Compound	Space group	Case	Theory	Result
TiSSe	-	sheet	PW91	work function 5.5 eV
Y3VO7	C2221	-	DFT-r2SCAN	net magnetic moment 0.0 μB/atom
MgSnAs2	R3m	-	DFT-PBE	computed band gap 0.0 eV
NaIO2F2	Cmcm	-	DFT-PBEsol	longest distance from Na to its first shell of neighbours 2.342 Å